Simulation summary

Compound & Space group & Method & Remark & Fraction of the bulk semilocal band gap retained at the surface [%] \\
\hline
Be2N2Sr & I4/mcm & derived from a search for surface states (r2SCAN) & may differ on a face or cut of like energy & 22 \\
AsGe2P3Zn2 & C2 & derived from a search for surface states (r2SCAN) & - & 47 \\
B4O8Th & C2/c & derived from a search for surface states (r2SCAN) & may differ on a face or cut of like energy & 89 \\
InLuO3 & Ibca & derived from a search for surface states (r2SCAN) & - & 87 \\
As3Mg2PSn2 & C2 & derived from a search for surface states (r2SCAN+rVV10) & may differ on a face or cut of like energy & 85 \\
Ag2GeMgTe4 & I-4 & derived from a search for surface states (r2SCAN) & may differ on a face or cut of like energy; a learned potential puts a cut that couldn't be used 0.06 J/m² lower & 80 \\
MgO5Sn2 & Cmcm & derived from a search for surface states (r2SCAN) & - & 97 \\
Ag2MgSe4Si & Pc & derived from a search for surface states (r2SCAN) & - & 88 \\
Al2Te4Zn & I-4 & derived from a search for surface states (r2SCAN) & may differ on a face or cut of like energy & 70 \\
GaO3Sc & P6_3cm & derived from a search for surface states (r2SCAN) & - & 93 \\